Relaxed structures from a DFT study of these cases:
- a regular Si-Si bond with added H near the interface of SiO2 on Si0.5Ge0.5(001) strained to Si
- a regular Si-Si bond near the interface of SiO2 on Si0.5Ge0.5(001) strained to Si

They can include metastable forms and reference structures, such as a clean host or a free molecule. Learned potentials proposed many of the starting structures, and made any amorphous part.

A periodic cell (Ge44H7O69Si89, net moment 1 μB), relaxed in r2SCAN:
209
Lattice="10.8886 0 0 0 10.8886 0 0.5626 0.159 30.5215" pbc="T T T"
O 2.87 8.171 0.127
O 8.383 2.68 0.245
Si 4.405 4.149 0.621
Si 1.698 7.096 0.576
Si 3.943 9.332 0.617
Si 1.323 1.254 0.697
Si 9.147 9.109 0.74
Si 7.291 1.55 0.753
Si 9.448 3.797 0.836
Si 7.505 7.36 0.752
Si 2.806 5.404 1.854
Ge 5.627 8.243 1.935
Ge 5.729 2.808 2.04
Si 8.315 5.509 1.992
Ge 0.147 8.241 1.956
Si 2.82 10.894 1.99
Si 8.288 10.832 2.106
Ge 0.112 2.649 2.165
Ge 4.209 6.778 3.292
Ge 4.225 1.403 3.351
Si 1.539 4.1 3.385
Ge 9.719 6.806 3.421
Si 1.498 9.569 3.416
Ge 9.625 1.282 3.546
Si 7.024 4.174 3.465
Si 6.887 9.569 3.475
Si 2.884 8.193 4.73
Si 2.897 2.784 4.778
Si 8.329 2.782 4.845
Ge 0.18 5.414 4.843
Ge 5.56 5.453 4.819
Si 8.316 8.212 4.786
Ge 5.541 0.027 4.862
Ge 0.154 10.83 4.91
Ge 1.555 1.402 6.209
Ge 6.971 1.415 6.239
Si 4.2 4.106 6.227
Si 9.671 4.086 6.248
Ge 1.577 6.839 6.205
Ge 6.98 6.843 6.207
Si 4.163 9.528 6.207
Si 9.625 9.512 6.258
Ge 5.594 2.799 7.646
Si 2.879 5.447 7.633
Si 8.307 5.432 7.606
Ge 0.163 8.203 7.628
Ge 5.588 8.233 7.62
Si 2.846 10.876 7.611
Si 8.304 10.891 7.633
Ge 0.17 2.763 7.651
Ge 4.182 1.386 8.996
Si 1.551 4.107 9.039
Si 6.991 4.123 9.05
Ge 9.651 6.807 9.006
Si 1.529 9.554 9.042
Si 6.962 9.572 9.035
Ge 9.646 1.377 9.058
Ge 4.217 6.832 9.051
Si 2.895 2.776 10.433
Ge 11.037 5.427 10.418
Si 2.882 8.239 10.449
Si 8.303 8.194 10.387
Ge 5.561 10.919 10.414
Si 8.316 2.789 10.461
Ge 5.612 5.444 10.47
Ge 11.038 10.869 10.467
Ge 1.576 1.387 11.842
Ge 6.908 1.431 11.844
Ge 1.556 6.799 11.819
Si 9.609 9.505 11.802
Si 4.226 4.098 11.864
Si 9.662 4.136 11.855
Ge 7.01 6.843 11.873
Si 4.213 9.602 11.85
Si 8.213 10.834 13.135
Ge 11.089 2.812 13.203
Ge 10.982 8.134 13.18
Ge 5.614 8.277 13.23
Si 2.921 5.449 13.25
Si 8.338 5.453 13.304
Si 2.908 10.924 13.299
Ge 5.571 2.818 13.364
Ge 9.554 1.381 14.387
Si 1.497 9.473 14.494
Si 1.6 4.106 14.642
Ge 4.256 6.894 14.643
Si 6.977 9.566 14.691
Ge 4.203 1.415 14.831
Si 6.994 4.181 14.758
Ge 9.674 6.815 14.755
Si 10.865 10.779 15.6
Si 8.352 2.676 15.962
Si 2.772 8.207 15.989
Ge 11.123 5.392 16.085
Si 8.376 8.301 16.119
Si 3.013 3.008 16.208
Ge 5.789 5.74 16.151
Ge 5.645 10.881 16.185
O 0.923 0.852 16.53
Si 10.061 3.615 17.232
Si 7.343 1.147 17.433
Si 4.174 4.642 17.388
Si 1.759 6.627 17.413
Si 4.011 9.593 17.376
Si 0.752 1.974 17.684
O 2.265 2.58 17.653
Si 9.437 9.648 17.685
H 10.882 9.999 17.65
Ge 7.021 7.168 17.778
O 2.996 5.671 17.947
O 8.48 10.962 17.969
H 3.129 10.561 18.09
H 9.61 3.987 18.581
O 6.76 1.991 18.704
O 4.951 3.969 18.655
O 0.953 7.304 18.669
Si 5.385 8.518 18.897
O 11.227 1.222 19.054
O 9.529 8.724 19.06
Si 6.262 3.372 19.387
O 7.493 4.428 19.435
O 9.639 6.177 19.606
Si 10.526 7.543 19.588
Si 8.015 5.952 19.685
O 5.956 9.818 19.749
O 4.787 7.482 20.035
Si 10.925 1.174 20.634
O 5.809 3.064 20.89
O 9.331 1.094 20.979
O 11.055 8.013 21.047
O 0.651 2.522 21.248
O 0.697 10.683 21.201
O 4.654 0.739 21.321
O 7.704 6.311 21.25
Si 5.647 10.359 21.251
O 3.236 2.905 21.56
Si 4.559 7.619 21.64
Si 4.703 2.294 21.771
O 1.572 4.911 21.922
Si 10.947 9.375 21.925
O 7.046 10.827 21.886
O 3.028 7.211 21.963
Si 8.605 0.2 22.133
Si 1.764 3.293 22.115
O 4.921 9.148 22.056
O 9.374 9.666 22.201
O 5.497 6.631 22.498
Si 7 6.083 22.695
Si 2.322 6.032 22.819
O 6.996 4.519 23.138
O 5.22 2.49 23.295
O 0.824 9.156 23.325
O 8.755 0.966 23.542
O 1.515 2.804 23.632
O 3.473 5.214 23.613
O 1.352 6.665 23.938
O 7.69 6.942 23.883
Si 6.216 3.476 24.114
H 1.974 3.235 24.361
Si 0.674 8.029 24.473
O 10.019 7.716 24.733
Si 8.121 1.202 25.001
O 7.227 2.551 24.968
Si 3.935 5.114 25.148
O 5.353 4.354 25.167
Si 8.586 7.198 25.206
O 7.227 10.791 25.42
O 2.765 4.211 25.826
O 4.063 6.577 25.81
O 1.343 8.55 25.831
O 9.357 1.436 26.017
O 8.733 5.794 26.018
O 7.975 8.348 26.18
O 5.459 8.834 26.195
H 2.805 10.565 26.308
Si 6.908 9.547 26.417
O 0.792 2.684 26.676
Si 4.569 7.665 26.901
Si 2.15 9.413 26.935
Si 10.185 2.231 27.146
Si 2.068 3.562 27.13
O 9.386 3.605 27.495
Si 8.999 5.184 27.494
O 3.281 8.402 27.553
O 3.164 2.615 27.841
O 5.328 4.165 27.915
O 6.943 10.168 27.921
O 5.446 6.844 28
O 1.669 4.772 28.112
O 1.125 9.954 28.067
O 5.43 1.464 28.237
O 10.225 6.035 28.166
O 7.641 5.362 28.349
O 10.373 1.183 28.375
Si 4.615 2.83 28.515
Si 6.053 5.462 28.592
Si 6.192 0.238 28.987
Si 0.611 5.547 29.05
Si 11.043 10.764 29.076
O 9.929 9.747 29.682
O 1.421 6.749 29.768
H 7.766 7.291 29.843
O 5.117 10.23 29.808
O 7.276 0.921 29.966
O 4.464 3.131 30.103
O 10.921 4.497 30.121
H 2.447 2.31 30.21
O 5.766 5.402 30.194
O 0.966 0.336 30.393

A periodic cell (Ge44H7O69Si89, charge +1), relaxed in r2SCAN:
209
Lattice="10.8886 0 0 0 10.8886 0 0.5626 0.159 30.5215" pbc="T T T"
O 2.853 8.153 0.127
O 8.373 2.664 0.252
Si 4.39 4.13 0.636
Si 1.677 7.082 0.572
Si 3.923 9.317 0.612
Si 1.297 1.25 0.709
Si 7.485 7.344 0.743
Si 9.125 9.094 0.729
Si 7.279 1.54 0.763
Si 9.436 3.785 0.833
Si 2.784 5.387 1.852
Ge 0.126 8.225 1.947
Ge 5.609 8.225 1.928
Ge 5.715 2.79 2.05
Si 8.295 5.494 1.985
Si 2.795 10.873 1.987
Si 8.273 10.812 2.104
Ge 0.097 2.645 2.176
Ge 4.206 1.379 3.342
Ge 4.192 6.756 3.284
Si 1.526 4.087 3.389
Ge 9.702 6.787 3.411
Si 1.476 9.544 3.412
Ge 9.611 1.258 3.541
Si 7.011 4.155 3.464
Si 6.87 9.548 3.467
Si 2.863 8.165 4.719
Si 2.881 2.759 4.769
Si 8.311 2.755 4.838
Ge 0.158 5.394 4.837
Ge 5.539 5.427 4.813
Si 8.299 8.189 4.774
Ge 0.131 10.798 4.91
Ge 5.519 10.89 4.851
Ge 1.539 1.371 6.19
Ge 6.95 1.385 6.227
Si 4.184 4.075 6.22
Si 9.654 4.057 6.234
Ge 1.559 6.809 6.195
Ge 6.965 6.818 6.19
Si 4.142 9.5 6.191
Si 9.6 9.477 6.261
Ge 0.153 2.727 7.627
Ge 5.574 2.764 7.638
Si 2.856 5.412 7.622
Si 8.287 5.402 7.584
Ge 0.143 8.158 7.626
Ge 5.568 8.204 7.597
Si 2.821 10.841 7.591
Si 8.273 10.859 7.628
Ge 4.156 1.343 8.978
Ge 9.632 1.344 9.034
Si 1.529 4.061 9.021
Si 6.975 4.098 9.025
Ge 4.204 6.8 9.023
Ge 9.632 6.752 9.003
Si 1.508 9.519 9.024
Si 6.927 9.533 9.026
Si 2.866 2.727 10.412
Si 8.31 2.769 10.423
Ge 5.592 5.413 10.444
Ge 11.014 5.357 10.42
Si 2.869 8.202 10.418
Si 8.278 8.152 10.363
Ge 11.006 10.822 10.445
Ge 5.513 10.873 10.41
Ge 1.546 1.328 11.82
Ge 6.899 1.409 11.768
Si 4.205 4.055 11.819
Ge 1.549 6.754 11.77
Si 9.58 9.455 11.78
Si 9.646 4.065 11.878
Ge 6.994 6.805 11.852
Si 4.174 9.542 11.858
Ge 10.971 8.071 13.136
Si 8.178 10.821 13.071
Ge 11.064 2.704 13.231
Si 2.901 5.402 13.202
Ge 5.609 8.235 13.224
Ge 5.573 2.779 13.286
Si 8.323 5.424 13.289
Si 2.837 10.86 13.297
Ge 9.529 1.247 14.437
Si 1.417 9.4 14.529
Si 1.577 4.073 14.597
Ge 4.236 6.833 14.594
Ge 4.214 1.362 14.716
Si 6.99 4.12 14.697
Si 6.949 9.593 14.654
Ge 9.691 6.756 14.751
Si 10.557 10.411 15.695
Si 8.306 2.619 15.935
Si 2.733 8.102 15.948
Si 8.632 8.578 15.964
Si 2.97 2.865 16.075
Ge 11.101 5.297 16.111
Ge 5.789 5.679 16.074
Ge 5.585 10.864 16.176
O 11.146 0.216 17.041
O 2.115 2.062 17.241
Si 10.042 3.472 17.215
Si 4.18 4.494 17.328
Si 3.894 9.571 17.297
Si 7.252 1.175 17.449
Si 1.794 6.502 17.404
Si 0.596 1.678 17.677
Ge 6.912 7.191 17.761
O 3.017 5.517 17.869
O 8.38 0.093 18.008
H 2.977 10.528 17.971
Si 8.724 9.411 18.243
O 4.952 3.912 18.63
H 9.614 3.875 18.571
O 6.782 2.033 18.747
O 10.201 8.939 18.729
O 1.171 7.094 18.786
Si 5.23 8.577 18.877
O 0.501 1.405 19.248
Si 6.274 3.416 19.412
O 7.476 4.521 19.402
H 7.88 8.98 19.372
O 9.606 6.41 19.458
Si 10.726 7.601 19.526
Si 8.024 6.039 19.679
O 5.735 9.916 19.69
O 4.742 7.499 20.016
Si 10.954 1.221 20.772
O 5.806 3.136 20.912
O 9.338 1.076 20.979
O 11.101 8.057 21.025
Si 5.585 10.398 21.242
O 7.791 6.337 21.262
O 0.722 10.715 21.3
O 4.651 0.806 21.389
O 0.583 2.538 21.514
O 3.22 2.953 21.563
Si 4.549 7.629 21.638
Si 4.695 2.369 21.804
O 7.052 10.771 21.772
O 3.035 7.201 21.992
O 4.891 9.165 22.038
Si 10.963 9.383 21.959
Si 8.589 0.17 22.11
O 1.558 4.92 22.054
Si 1.786 3.307 22.25
O 9.371 9.638 22.169
O 5.542 6.65 22.436
Si 7.04 6.115 22.695
Si 2.356 6.043 22.901
O 7.033 4.555 23.142
O 5.216 2.575 23.321
O 0.806 9.136 23.365
O 8.699 0.923 23.522
O 3.539 5.238 23.658
O 1.69 2.789 23.767
O 7.696 6.987 23.887
O 1.425 6.693 24.039
Si 6.252 3.525 24.135
H 2.17 3.236 24.472
Si 0.685 8.034 24.541
O 10.038 7.67 24.773
Si 8.119 1.2 24.999
O 7.255 2.568 24.957
O 5.423 4.41 25.207
Si 3.983 5.131 25.201
Si 8.583 7.203 25.229
O 7.21 10.809 25.444
O 2.827 4.203 25.867
O 4.069 6.594 25.857
O 1.322 8.601 25.891
O 9.384 1.429 25.977
O 8.679 5.791 26.031
O 7.99 8.373 26.188
O 5.467 8.838 26.225
Si 6.912 9.558 26.439
H 2.825 10.589 26.355
O 0.794 2.694 26.679
Si 4.578 7.679 26.947
Si 2.164 9.442 26.986
Si 10.187 2.226 27.128
Si 2.073 3.558 27.148
O 9.366 3.588 27.473
Si 8.975 5.165 27.497
O 3.29 8.419 27.592
O 3.145 2.596 27.874
O 5.293 4.168 27.938
O 6.95 10.169 27.944
O 5.454 6.85 28.04
O 1.666 4.776 28.116
O 1.155 9.98 28.132
O 5.425 1.461 28.243
O 10.206 6.015 28.159
O 10.355 1.175 28.357
O 7.628 5.328 28.371
Si 4.6 2.819 28.534
Si 6.042 5.451 28.617
Si 6.179 0.234 28.998
Si 0.593 5.537 29.047
Si 11.018 10.774 29.093
O 9.905 9.737 29.674
O 1.393 6.744 29.769
H 7.745 7.274 29.835
O 5.099 10.221 29.809
O 7.256 0.913 29.985
O 4.455 3.107 30.124
O 10.908 4.482 30.119
H 2.43 2.285 30.21
O 5.757 5.385 30.22
O 0.882 0.361 30.439

A periodic cell (Ge44H7O69Si89, net moment 1 μB), relaxed in r2SCAN:
209
Lattice="10.8886 0 0 0 10.8886 0 0.5626 0.159 30.5215" pbc="T T T"
O 2.856 8.17 0.113
O 8.373 2.683 0.246
Si 4.396 4.145 0.641
Si 1.68 7.099 0.564
Si 3.925 9.333 0.606
Si 1.3 1.266 0.701
Si 7.494 7.358 0.746
Si 9.134 9.107 0.734
Si 7.282 1.557 0.76
Si 9.434 3.802 0.838
Si 2.79 5.407 1.845
Ge 0.138 8.243 1.947
Ge 5.615 8.246 1.92
Si 8.303 5.512 1.99
Si 2.802 10.893 1.979
Ge 5.726 2.809 2.051
Si 8.284 10.833 2.098
Ge 0.104 2.663 2.169
Ge 4.217 1.396 3.338
Ge 4.202 6.777 3.277
Si 1.535 4.105 3.381
Ge 9.716 6.806 3.41
Si 1.49 9.566 3.408
Ge 9.622 1.279 3.537
Si 7.022 4.174 3.465
Si 6.881 9.569 3.46
Si 2.881 8.19 4.715
Ge 5.537 0.025 4.846
Si 2.896 2.783 4.761
Si 8.328 2.779 4.836
Ge 0.177 5.417 4.833
Ge 5.555 5.454 4.808
Si 8.317 8.216 4.767
Ge 0.15 10.826 4.901
Ge 1.558 1.398 6.185
Ge 6.97 1.409 6.223
Si 4.202 4.099 6.211
Si 9.674 4.082 6.231
Ge 1.579 6.835 6.191
Ge 6.985 6.847 6.18
Si 4.164 9.522 6.187
Si 9.625 9.506 6.25
Ge 0.178 2.757 7.624
Ge 5.597 2.793 7.63
Si 2.882 5.439 7.614
Si 8.312 5.438 7.573
Ge 0.168 8.192 7.618
Ge 5.596 8.231 7.592
Si 2.847 10.871 7.583
Si 8.303 10.888 7.617
Ge 4.184 1.37 8.97
Ge 9.659 1.373 9.029
Si 1.556 4.094 9.015
Si 7.001 4.134 9.011
Ge 4.235 6.823 9.015
Ge 9.657 6.79 8.992
Si 1.541 9.548 9.017
Si 6.964 9.562 9.014
Si 2.897 2.758 10.403
Si 8.341 2.816 10.407
Ge 5.622 5.439 10.441
Ge 11.047 5.407 10.403
Si 2.912 8.233 10.408
Si 8.308 8.184 10.363
Ge 5.56 10.905 10.391
Ge 11.039 10.853 10.437
Ge 6.929 1.46 11.747
Ge 1.58 1.363 11.809
Si 4.232 4.085 11.819
Ge 1.586 6.795 11.761
Si 9.614 9.49 11.777
Si 4.234 9.57 11.839
Si 9.677 4.122 11.854
Ge 7.022 6.831 11.852
Si 8.219 10.888 13.043
Ge 11.021 8.112 13.133
Ge 11.093 2.764 13.192
Si 2.934 5.441 13.2
Ge 5.651 8.262 13.235
Ge 5.603 2.811 13.286
Si 8.357 5.46 13.293
Si 2.9 10.886 13.26
Ge 9.592 1.316 14.395
Si 1.486 9.468 14.499
Si 1.61 4.095 14.584
Ge 4.266 6.859 14.612
Si 7.025 9.636 14.624
Ge 4.249 1.377 14.712
Si 7.016 4.149 14.705
Ge 9.717 6.812 14.746
Si 10.6 10.454 15.609
Si 8.325 2.619 15.924
Si 2.739 8.128 15.947
Si 8.838 8.767 15.858
Si 2.968 2.852 16.077
Ge 11.11 5.307 16.08
Ge 5.779 5.662 16.099
Ge 5.618 10.853 16.152
O 11.086 0.212 17.034
O 2.09 2.029 17.21
Si 10.049 3.488 17.202
Si 4.166 4.479 17.325
Si 3.926 9.578 17.295
Si 7.269 1.153 17.435
Si 1.782 6.507 17.394
Si 0.569 1.661 17.662
O 3.01 5.523 17.856
Ge 6.82 7.119 17.869
H 3.019 10.57 17.931
O 8.361 10.957 18.023
Si 8.694 9.35 18.138
O 4.945 3.925 18.643
H 9.62 3.911 18.551
O 6.752 2.015 18.715
O 10.15 8.909 18.748
O 1.12 7.057 18.776
Si 5.16 8.509 18.917
O 0.494 1.403 19.243
H 7.815 8.909 19.245
Si 6.254 3.381 19.416
O 7.485 4.446 19.488
O 9.55 6.376 19.481
Si 10.67 7.566 19.516
Si 7.964 6 19.713
O 5.707 9.833 19.749
O 4.516 7.522 20.063
Si 10.929 1.183 20.756
O 5.764 3.054 20.904
O 9.313 1.04 20.97
O 11.069 8.009 21.022
O 7.77 6.316 21.308
Si 5.558 10.34 21.284
O 0.694 10.673 21.283
O 4.605 0.739 21.428
O 0.548 2.484 21.539
O 3.182 2.903 21.576
Si 4.458 7.612 21.683
Si 4.656 2.309 21.808
O 7.021 10.752 21.81
Si 10.936 9.339 21.942
Si 8.569 0.14 22.106
O 1.522 4.878 22.072
O 2.953 7.214 22.105
O 4.883 9.12 22.121
O 9.349 9.609 22.176
Si 1.75 3.263 22.261
O 5.465 6.582 22.406
Si 6.97 6.085 22.7
Si 2.285 6.005 22.944
O 6.986 4.522 23.143
O 5.175 2.536 23.327
O 0.785 9.086 23.352
O 8.7 0.903 23.518
O 3.484 5.205 23.681
O 1.66 2.76 23.788
O 7.574 6.96 23.925
Si 6.214 3.487 24.13
O 1.328 6.619 24.085
H 2.151 3.214 24.479
Si 0.612 7.996 24.529
O 9.946 7.682 24.716
O 7.228 2.538 24.95
Si 8.111 1.183 24.987
O 5.393 4.372 25.212
Si 3.964 5.11 25.209
Si 8.517 7.188 25.221
O 7.213 10.786 25.44
O 4.073 6.582 25.847
O 2.809 4.195 25.892
O 1.224 8.556 25.9
O 9.369 1.433 25.975
O 8.671 5.779 26.02
O 7.946 8.342 26.214
O 5.434 8.855 26.238
H 2.765 10.535 26.268
Si 6.892 9.552 26.445
O 0.777 2.694 26.703
Si 4.551 7.679 26.938
Si 2.108 9.414 26.947
Si 10.164 2.227 27.132
Si 2.058 3.556 27.169
O 9.344 3.589 27.479
Si 8.962 5.169 27.492
O 3.24 8.401 27.559
O 3.133 2.596 27.895
O 5.275 4.184 27.939
O 6.944 10.18 27.942
O 5.426 6.864 28.044
O 1.66 4.781 28.13
O 10.197 6.018 28.149
O 1.138 9.997 28.104
O 5.427 1.479 28.237
O 10.325 1.177 28.361
O 7.612 5.348 28.36
Si 4.595 2.83 28.54
Si 6.027 5.468 28.615
Si 6.178 0.251 28.995
Si 0.583 5.554 29.048
Si 11.012 10.782 29.086
O 9.912 9.74 29.674
O 1.384 6.766 29.762
H 7.766 7.283 29.836
O 5.093 10.24 29.8
O 7.255 0.929 29.98
O 4.465 3.115 30.13
O 10.9 4.504 30.121
H 2.432 2.307 30.207
O 5.756 5.4 30.218
O 0.896 0.375 30.417

A periodic cell (Ge44H7O69Si89, charge -1), relaxed in r2SCAN:
209
Lattice="10.8886 0 0 0 10.8886 0 0.5626 0.159 30.5215" pbc="T T T"
O 2.848 8.138 0.124
O 8.369 2.648 0.25
Si 1.675 7.066 0.585
Si 3.915 9.303 0.621
Si 1.292 1.227 0.711
Si 4.381 4.135 0.65
Si 7.485 7.328 0.744
Si 9.118 9.085 0.728
Si 7.267 1.533 0.769
Si 9.441 3.761 0.839
Si 2.78 5.38 1.87
Ge 5.606 8.209 1.927
Si 8.301 5.476 1.981
Ge 0.118 8.212 1.95
Si 2.788 10.854 1.995
Ge 5.705 2.78 2.053
Si 8.264 10.798 2.106
Ge 0.096 2.62 2.182
Ge 4.194 6.744 3.295
Ge 4.202 1.36 3.353
Si 1.523 4.065 3.399
Ge 9.699 6.767 3.418
Si 1.474 9.525 3.42
Ge 9.609 1.236 3.547
Si 7.014 4.137 3.463
Si 6.866 9.527 3.474
Si 2.862 8.148 4.729
Si 2.878 2.739 4.783
Si 8.31 2.735 4.841
Ge 0.158 5.375 4.848
Ge 5.545 5.408 4.813
Si 8.29 8.163 4.785
Ge 0.134 10.781 4.916
Ge 5.519 10.87 4.862
Ge 1.539 1.352 6.211
Ge 6.956 1.366 6.236
Si 9.652 4.033 6.244
Si 4.191 4.057 6.224
Ge 1.561 6.792 6.207
Ge 6.958 6.788 6.208
Si 4.142 9.476 6.204
Si 9.604 9.455 6.257
Ge 0.147 2.707 7.65
Ge 5.58 2.746 7.645
Si 2.866 5.394 7.628
Si 8.284 5.369 7.601
Ge 11.027 8.142 7.631
Ge 5.559 8.172 7.616
Si 2.828 10.818 7.609
Si 8.285 10.833 7.629
Ge 4.18 1.316 8.985
Si 1.54 4.048 9.025
Ge 9.63 6.731 9
Si 1.501 9.5 9.037
Si 6.945 9.499 9.02
Ge 9.632 1.31 9.057
Si 6.982 4.058 9.058
Ge 4.195 6.773 9.06
Si 2.882 2.703 10.403
Ge 11.017 5.35 10.41
Si 8.287 8.125 10.373
Si 2.837 8.179 10.446
Ge 5.555 10.84 10.403
Si 8.303 2.706 10.469
Ge 5.607 5.389 10.47
Ge 11.018 10.805 10.479
Ge 1.573 1.329 11.837
Ge 6.912 1.32 11.845
Si 4.212 4.015 11.823
Ge 1.493 6.749 11.814
Si 9.579 9.429 11.804
Si 4.182 9.54 11.83
Si 9.67 4.041 11.857
Ge 7.013 6.786 11.876
Ge 11.086 2.712 13.237
Si 2.881 5.374 13.17
Ge 10.912 8.063 13.22
Ge 5.566 8.208 13.198
Si 8.207 10.729 13.179
Ge 5.561 2.72 13.307
Si 8.34 5.354 13.281
Si 2.89 10.861 13.298
Ge 9.622 1.213 14.443
Ge 4.271 6.716 14.55
Si 1.472 9.405 14.495
Si 1.621 4.062 14.624
Si 6.953 4.09 14.676
Si 6.902 9.47 14.712
Ge 4.191 1.375 14.815
Ge 9.604 6.722 14.812
Si 10.974 10.709 15.79
Si 8.377 2.634 15.877
Si 2.822 8.089 15.858
Ge 6.037 5.861 15.985
Ge 11.174 5.363 16.092
Si 3.105 3.044 16.193
Si 8.165 8.12 16.189
Ge 5.65 10.883 16.194
O 1.099 0.865 16.551
Si 10.08 3.574 17.18
Si 4.444 4.675 17.221
Si 3.958 9.545 17.241
Si 9.504 9.695 17.271
Si 7.415 1.16 17.412
Si 1.933 6.539 17.375
O 2.326 2.688 17.646
Si 0.843 2.007 17.669
O 3.229 5.643 17.821
H 2.993 10.475 17.892
O 8.539 10.927 17.865
Ge 7.255 7.733 18.407
O 5.186 3.996 18.523
H 9.611 3.96 18.524
O 10.28 8.93 18.519
O 6.994 2.052 18.725
O 1.28 7.112 18.757
O 0.424 1.252 19.045
Si 5.183 8.644 18.954
H 7.955 8.807 19.312
Si 6.439 3.44 19.361
Si 10.795 7.665 19.4
O 7.628 4.552 19.504
O 9.751 6.407 19.512
O 5.544 10.058 19.738
Si 8.163 6.072 19.801
O 4.563 7.643 20.104
Si 10.982 1.302 20.617
O 5.89 3.097 20.841
O 11.145 8.222 20.885
O 9.386 1.242 20.97
O 0.705 2.688 21.161
Si 5.571 10.491 21.286
O 0.75 10.858 21.288
O 7.998 6.309 21.417
O 4.598 0.86 21.529
O 3.303 3.115 21.472
Si 4.582 7.726 21.716
O 7.066 10.933 21.691
Si 4.736 2.452 21.759
O 1.612 5.056 21.946
Si 10.973 9.493 21.862
Si 8.605 0.293 22.039
Si 1.821 3.432 22.047
O 9.384 9.761 22.085
O 3.081 7.366 22.191
O 5.038 9.223 22.163
O 5.6 6.659 22.382
Si 7.091 6.15 22.74
Si 2.347 6.125 22.909
O 7.075 4.601 23.231
O 5.203 2.696 23.292
O 0.774 9.176 23.286
O 8.676 0.984 23.5
O 1.592 2.861 23.543
O 3.496 5.272 23.672
O 1.329 6.706 24.018
O 7.648 7.05 23.971
Si 6.241 3.571 24.16
H 2.073 3.245 24.283
Si 0.657 8.101 24.478
O 10.011 7.794 24.802
Si 8.084 1.209 24.975
O 7.194 2.562 24.988
O 5.397 4.444 25.236
Si 3.944 5.135 25.205
Si 8.583 7.259 25.269
O 7.199 10.795 25.416
O 2.794 4.174 25.836
O 1.366 8.68 25.795
O 4.006 6.591 25.888
O 9.338 1.435 25.976
O 8.735 5.833 26.042
O 5.448 8.832 26.219
O 7.978 8.387 26.27
Si 6.885 9.57 26.44
H 2.834 10.652 26.392
O 0.764 2.67 26.648
Si 4.543 7.688 26.949
Si 2.152 9.482 26.954
Si 10.154 2.226 27.118
Si 2.034 3.551 27.117
O 9.361 3.604 27.468
Si 8.963 5.181 27.505
O 3.261 8.452 27.58
O 3.098 2.608 27.881
O 5.239 4.183 27.941
O 6.904 10.208 27.931
O 1.606 4.782 28.059
O 5.414 6.863 28.051
O 1.1 9.98 28.08
O 10.164 6.023 28.228
O 5.376 1.477 28.259
O 7.584 5.326 28.33
O 10.325 1.181 28.352
Si 4.552 2.835 28.545
Si 6.005 5.459 28.614
Si 6.142 0.252 29.006
Si 0.578 5.519 29.06
Si 10.994 10.773 29.077
O 9.888 9.737 29.669
O 1.404 6.71 29.775
H 7.748 7.258 29.834
O 5.077 10.222 29.813
O 7.231 0.925 29.98
O 4.418 3.126 30.131
O 10.93 4.435 30.118
H 2.431 2.264 30.219
O 5.749 5.383 30.218
O 0.89 0.348 30.405
